Calculated properties

formula & symmetry & system & functional & remark & isotropic ¹⁷⁷Hf hyperfine coupling a [MHz] & axial ¹⁷⁷Hf hyperfine coupling b (A∥ = a + 2b) [MHz] \\
\hline
monoclinic HfO2 & P21/c & Si on Hf's site next to interstitial O, charge -1, spin 1/2, about C1 symmetry, nucleus: Hf with 7 O at 2.06 to 2.20 Å, 2.14 Å from the atom with the most spin & DD-PBE0 on HSE06 geometries & this charge is never the stable one; the isotropic part lacks core polarization & -8.52 & 0.73 \\
HZO & Pc & Fe_Hf, polar orthorhombic phase, Hf and Zr in alternate (001) planes, charge 0, spin 3, about C1 symmetry, nucleus: Hf with 7 O at 2.02 to 2.31 Å, 4.0 Å from the atom with the most spin & PBEsol on HSE06 geometries & hardly checked against measurements for such a metal; a lower, rearranged state exists; not a gapped ground state in this method; the isotropic part lacks core polarization & -1.32 & -0.03 \\